Calculated properties

1. Sc<sub>2</sub>NiGa (P4/mmm, no. 123): MACE-MPA-0 (machine-learned potential) volume 17 Å³ per atom
2. CoPt<sub>4</sub> (R-3m, no. 166), parallel spins: DFT-LDA volume 14 Å³ per atom